First-principles data

crystal; space group; functional; permittivity at 633 nm (ε1); permittivity at 633 nm (ε2)
Ca2Cu2Zn3; C2/m; r2SCAN; -11; 8.7